{"compound": "LaAg4Zn2", "space_group": "I4/mmm, no. 139", "method": "r2SCAN", "formation energy [eV/atom]": -0.20}
{"compound": "AgF (argentous fluoride)", "space_group": "P63/mcm, no. 193", "method": "r2SCAN", "formation energy [eV/atom]": -1.10, "measured": "AgF (rock salt (B1), Fm-3m): formation enthalpy -204.6 kJ/mol (298.15 K)"}
{"compound": "LaHfNi2", "space_group": "P4/mmm", "method": "r2SCAN", "formation energy [eV/atom]": -0.31}
{"compound": "CaLa3Ag2", "space_group": "Pmc21, no. 26", "method": "r2SCAN", "formation energy [eV/atom]": -0.18}